We ran r²SCAN on the (131) surface of Sc5TiN6 in C2/m and found that its surface energy is 1.38 J/m2.
When a V_O^0 center in Ag2TiTeO6 in R3, rhombohedral (O-rich) is calculated with HSE06, the defect formation energy is 2.06 eV.
When the bismuth chromium ruthenium oxide Bi7CrRu16O48 in P-31m, trigonal is calculated with r²SCAN, the density is 7.29 g/cm³, the cohesive energy is 4.75 eV/atom and the states at Fermi level is 0.206 per eV per atom.
We ran an optimally tuned hybrid (PBE-based, with a spin-orbit correction) on the potassium silver niobium sulfide K2AgNbS4 in Fddd, orthorhombic and found that its calculated excess of the least direct gap over the band gap, by the optimally tuned hybrid is 0.00 eV.
We ran HSE06 on ZnAlAsS in R3m, rhombohedral and found that its complexity factor of the holes in HSE06 is 1.3, its hole mass in HSE06, in the lightest direction is 0.32 mₑ, its hole mass in HSE06, in the heaviest direction is 2.76 mₑ, its least vertical distance from the holes' band to the next, near its edge, in HSE06 is 0.18 eV, its assured complexity factor of the holes in HSE06 is 1.3 and its assured density-of-states mass of the holes in HSE06 is 0.54 mₑ.
We ran r2SCAN+rVV10 on the cesium rubidium sulfide CsRbS in P4/nmm, tetragonal and found that its volume is 37.3 Å³/atom.
We ran r²SCAN on the (101) surface of ThIrSi3 in I4mm and found that its surface energy is 1.55 J/m2.
We ran r²SCAN on the lanthanum germanide La2Ge3 in P-1, triclinic and found that its density is 6.50 g/cm³, its energy above competing phases is 14 meV/atom, its cohesive energy is 4.76 eV/atom and its states at Fermi level is 0.43 per eV per atom.